Computed values

With MS1, we obtain for Pb substituting for Al in NiCuZnAl in P4mm (1 in 8) (remark: doubtful: it includes the strain energy of another functional's geometry) a substitutional energy of 2.8 eV.
With AM05, we obtain for Pb3ZrTiSnO9 in Cm a direction-averaged hole mass mh (harmonic mean) of 0.721 m_0.
With LAK, we obtain for a (010)-oriented surface of SnGe2SeTe2 in Cm (4.2 Å slab) an ionization energy of 4.5 eV.
Calculations on Ba2CaScTi2O9 in P-3m1 with DFT-HSE06 yield an average volume per atom of 13 Å^3/atom.
Calculations on a (001)-oriented surface of RbSbS2 in P-1 (11.5 Å slab) with MACE-MPA-0 (machine-learned potential) yield a surface formation energy of 0.1 J m⁻².
Calculations on substitutional Pb on the Sb site in CdSb2 in I4_122 (1 out of 16) with PET-OMat-S (machine-learned potential) yield a substitutional energy of 0.5 eV.
With DFT-r2SCAN, we obtain for substitutional Zn on the Ge site (site 2 of 3) in IrGe4 in P3_121 (1 out of 24) a length of lattice vector a of 6.227 Å, a cell parameter along the c axis of 7.823 Å, an average distance from the dopant site to its 4 nearest neighbors of 2.621 Å and a volume change per atom of 0.056 %.
Calculations on a neutral vacancy on the Y sublattice (next to 5 Au and 2 Pt) in Y4PtAu3 in Pmm2 (vs. pure elements, 32 atoms/cell) with DFT-PBEsol yield a formation energy E_f of 3.3 eV.
Calculations on a (11-20)-oriented surface of Al2BP2As in P3m1 (3.7 Å slab) with PET-MAD-S 1.6 (machine-learned potential) yield a surface formation energy of 0.7 J m⁻².
Calculations on substitutional Al on the Hg site in ordered Cd0.5Hg0.5S0.5Te0.5 in I2_12_12_1 (1 out of 8) with PET-OMat-S (machine-learned potential) yield a substitutional energy of -1.2 eV.
Calculations on a neutral vacancy on the P sublattice (next to 4 Sc, 4 Ti and 1 Zr) in ScZrTi2P2 in I4mm (calculated in a cell of 30 atoms) with DFT-HSE06 yield a density of states within about 0.4 eV of the Fermi energy of 0.533 states/eV per atom.
Calculations on a (100)-oriented surface of Mg2V3O8 in C2/m (9.8 Å slab) with DFT-PBEsol yield a magnetization M of 0.2 μ_B/atom.
Calculations on MnNi5Ga2 in Fmmm with MGGAC yield a density of states within about 0.4 eV of the Fermi energy of 0.592 states/eV per atom, a spin polarization around the Fermi energy of -35.85 % and a maximum spin magnetic moment on a single atom of 3.798 μB.
Calculations on substitutional Co on the Zn site in orthorhombic zinc silicon nitride in Pna2_1 (1 out of 8) with DFT-HSE06 yield a substitutional energy of 0.0 eV.
Calculations on substitutional Mn on the Li site in LiNbO2 (lithium niobite) in P6_3/mmc (12.5% Mn substitution) with AM05 yield a net μ_spin per cell of 4.011 μB and a maximum spin magnetic moment on a single atom of 4.019 μB.
With DFT-r2SCAN, we obtain for CoPt2Ni9 in P-3m1 an average volume per atom of 12 Å^3/atom.
Calculations on a neutral vacancy on the vanadium sublattice in VMoF6 in R-3 (calculated in a cell of 32 atoms) with r2SCAN+rVV10 yield a calculated E_LUMO − E_HOMO of 0.263 eV.
Calculations on a neutral interstitial O atom in SnGeSi12 in R3m (vs. pure elements, 56 atoms/cell) with DFT-HSE06 (remark: doubtful: it includes the strain energy of another functional's geometry) yield a formation energy E_f of -2.6 eV.
Calculations on the (100) surface of Sc4GeO8 in C2/m (15.1 Å film) with DFT-HSE06 yield an ionization energy of 8.9 eV.
Calculations on substitutional Mo on the W site (next to 7 Ta and 7 W) in Ta7W5 in Cmmm (1 out of 10) with DFT-r2SCAN yield a density of states within about 0.4 eV of the Fermi energy of 0.795 states/eV per atom.
With DFT-HSE06, we obtain for a (001)-cut slab of Mn2Zn5 (thickness ≈ 10 Å, indexed as {11-23} in the underlying hexagonal cell, Cr substituted for the outermost Mn) a calculated bandgap energy of 0.0 eV.
Calculations on a (110)-oriented surface of Co4Pt5Ni in P4/mmm (5.7 Å slab) with MACE-MPA-0 (machine-learned potential) yield a surface formation energy of 2.1 J m⁻².
With DFT-PBEsol, we obtain for V2FeNiSn2 in I-42d a minimum optical phonon frequency ω_min at the Γ point (imaginary modes negative) of 78.53 cm-1.
Calculations on a (110)-cut slab of MgYAuCu (~7 Å thick) with HISS+SOC yield a calculated bandgap energy of 0.0 eV.
With BEEF-vdW, we obtain for the (110) surface of Ir2NiGe4 in C2/m (10.1 Å film) (remark: doubtful: it includes the strain energy of another functional's geometry) a surface formation energy of 1.3 J m⁻².
With DFT-HSE06, we obtain for KCaAs in P4/nmm a calculated bandgap energy of 2.0 eV.
Calculations on a (100)-oriented surface of V2Al3 in P4/m (9.0 Å slab) with HISS yield a calculated bandgap energy of 0.0 eV.
With SevenNet-0 (machine-learned potential), we obtain for substitutional Ni on the Zn site in CaZn in R-3m (1 out of 14) a substitutional energy of 0.2 eV.
Calculations on a neutral Cu vacancy in Ba2PdCuAl6 in R-3m (40-atom cell) with DFT-r2SCAN yield a density of states within about 0.4 eV of the Fermi energy of 0.312 states/eV per atom.
With DFT-HSE06, we obtain for a (110) film of Ti2WRh (about 9 Å thick, with Cr for the outermost Ti) a density of states within about 0.2 eV of the Fermi energy of 0.416 states/eV per atom, a spin polarization around the Fermi energy of 12.24 % and a maximum spin magnetic moment on a single atom of 3.173 μB.
Calculations on a (010)-oriented surface of USi (uranium monosilicide) in Pnma (7.0 Å slab) with BEEF-vdW (remark: doubtful: it includes the strain energy of another functional's geometry) yield a surface formation energy of 1.3 J m⁻².
With DFT-r2SCAN, we obtain for Mn7VB8 in C2 (two dopants in close proximity) a d_min(V–V) of 2.618 Å.